1. H-terminated Si(110), neutral Ge atom on Si's site, 1.25 nm² supercell: r²SCAN+rVV10 (remark: this method missed its lab check) E(top layer) − E(layer 6) 0.12 eV, segregation energy from the sixth atomic layer to the second atomic layer, negative if favourable 0.00 eV, segregation energy from the sixth atomic layer to the third atomic layer, negative if favourable 0.00 eV, segregation energy from the sixth to the fourth atomic layer, negative if favourable 0.00 eV
2. bare InP (001) slab with a mixed-dimer 2×4 reconstruction, neutral Al atom on In's site, 2.77 nm² supercell: ωB97M-V//r²SCAN+rVV10 (remark: r2SCAN+rVV10 missed its lab check) E(top layer) − E(layer 6) 0.95 eV, segregation energy from the sixth atomic layer to the second atomic layer (a fourfold site next to one cation) (negative if favourable) 0.30 eV, segregation energy from the sixth atomic layer to the second atomic layer (a fourfold site next to two cations) (negative if favourable) 0.71 eV, segregation energy from the sixth atomic layer to the second atomic layer (a threefold site next to one cation) (negative if favourable) 0.70 eV, segregation energy from the sixth to the fourth atomic layer, negative if favourable -0.08 eV
3. bare InP (001) slab with a mixed-dimer 2×4 reconstruction, neutral Be atom on In's site, 2.77 nm² supercell: rev-vdW-DF2//r²SCAN+rVV10 (remark: r2SCAN+rVV10 missed its lab check) E(top layer) − E(layer 6) 0.81 eV, segregation energy from the sixth atomic layer to the second atomic layer (a fourfold site next to two cations) (negative if favourable) 0.24 eV, segregation energy from the sixth atomic layer to the second atomic layer (a threefold site next to one cation) (negative if favourable) 0.09 eV, segregation energy from the sixth to the fourth atomic layer, negative if favourable -0.13 eV
4. bare GaN (10-10) slab subjected to +3.0% in-plane strain, neutral Al atom on Ga's site, 1.40 nm² supercell: rev-vdW-DF2//r²SCAN+rVV10 (remark: r2SCAN+rVV10 missed its lab check) E(top layer) − E(layer 6) 0.36 eV, segregation energy from the sixth atomic layer to the second atomic layer, negative if favourable -0.10 eV, segregation energy from the sixth atomic layer to the third atomic layer, negative if favourable 0.06 eV, segregation energy from the sixth to the fourth atomic layer, negative if favourable 0.01 eV
5. adsorbate-free GaN(10-10), neutral S atom on N's site, 1.32 nm² supercell: rev-vdW-DF2//r²SCAN+rVV10 (remark: r2SCAN+rVV10 missed its lab check; the reference has a trapped carrier, so it depends on that one's depth) E(top layer) − E(layer 6) -2.62 eV, segregation energy from the sixth atomic layer to the second atomic layer, negative if favourable -0.75 eV, segregation energy from the sixth atomic layer to the third atomic layer, negative if favourable -0.73 eV, segregation energy from the sixth to the fourth atomic layer, negative if favourable -0.20 eV
6. Cl-covered Ge(110), neutral B atom on Ge's site, 1.36 nm² cell: HSE06-D3(BJ)//r²SCAN+rVV10 (remark: r2SCAN+rVV10 missed its lab check; includes the strain of a crowded layer) E(top layer) − E(layer 6) -0.52 eV, segregation energy from the sixth atomic layer to the second atomic layer, negative if favourable -0.29 eV, segregation energy from the sixth atomic layer to the third atomic layer, negative if favourable -0.10 eV, segregation energy from the sixth to the fourth atomic layer, negative if favourable -0.05 eV, segregation energy from the sixth atomic layer to the top atomic layer, with that site's Cl gone to the gas as ½ Cl2 (negative if favourable) 1.09 eV
7. H-terminated Si(110), neutral P atom on Si's site, 1.25 nm² supercell: HSE06-D3(BJ)//r²SCAN+rVV10 (remark: r2SCAN+rVV10 missed its lab check; its electronic state is in doubt) E(top layer) − E(layer 6) 0.15 eV, segregation energy from the sixth atomic layer to the second atomic layer, negative if favourable 0.05 eV, segregation energy from the sixth atomic layer to the third atomic layer, negative if favourable 0.02 eV, segregation energy from the sixth to the fourth atomic layer, negative if favourable -0.01 eV, segregation energy from the sixth atomic layer to the top atomic layer, with that site's H gone to the gas as ½ H2 (negative if favourable) -0.91 eV
8. Cl-terminated Si(110), neutral C atom on Si's site, 1.25 nm² supercell: RPBE//r²SCAN+rVV10 (remark: r2SCAN+rVV10 missed its lab check; includes the strain of a crowded layer) E(top layer) − E(layer 6) -0.21 eV, segregation energy from the sixth atomic layer to the second atomic layer, negative if favourable -0.67 eV, segregation energy from the sixth atomic layer to the third atomic layer, negative if favourable -0.21 eV, segregation energy from the sixth to the fourth atomic layer, negative if favourable -0.09 eV
9. adsorbate-free AlN(10-10), neutral Mg atom on Al's site, 1.23 nm² supercell: RPBE//r²SCAN+rVV10 (remark: r2SCAN+rVV10 missed its lab check; a carrier lies partly on the slab's underside; may include the trapping of the dopant's carrier) E(top layer) − E(layer 6) -1.47 eV, segregation energy from the sixth atomic layer to the second atomic layer, negative if favourable 0.09 eV, segregation energy from the sixth atomic layer to the third atomic layer, negative if favourable -0.31 eV, segregation energy from the sixth to the fourth atomic layer, negative if favourable -0.13 eV
10. bare InP (001) slab with a mixed-dimer 2×4 reconstruction, neutral Si atom on In's site, 2.77 nm² supercell: rev-vdW-DF2//r²SCAN+rVV10 (remark: r2SCAN+rVV10 missed its lab check) E(top layer) − E(layer 6) 0.28 eV, segregation energy from the sixth atomic layer to the second atomic layer (a fourfold site next to one cation) (negative if favourable) -0.21 eV, segregation energy from the sixth atomic layer to the second atomic layer (a fourfold site next to two cations) (negative if favourable) -0.06 eV, segregation energy from the sixth atomic layer to the second atomic layer (a threefold site next to one cation) (negative if favourable) 0.12 eV, segregation energy from the sixth to the fourth atomic layer, negative if favourable -0.38 eV
11. clean GaAs(110), neutral Sb atom on As's site, 1.35 nm² cell: r²SCAN+rVV10 (remark: this method missed its lab check) E(top layer) − E(layer 6) -0.39 eV, segregation energy from the sixth atomic layer to the second atomic layer, negative if favourable -0.06 eV, segregation energy from the sixth atomic layer to the third atomic layer, negative if favourable -0.08 eV, segregation energy from the sixth to the fourth atomic layer, negative if favourable -0.02 eV
12. adsorbate-free GaN(10-10), neutral O atom on N's site, 1.32 nm² supercell: HSE06-D3(BJ)//r²SCAN+rVV10 (remark: r2SCAN+rVV10 missed its lab check; the reference has a trapped carrier, so it depends on that one's depth) E(top layer) − E(layer 6) -1.96 eV, segregation energy from the sixth atomic layer to the second atomic layer, negative if favourable -0.57 eV, segregation energy from the sixth to the fourth atomic layer, negative if favourable -0.20 eV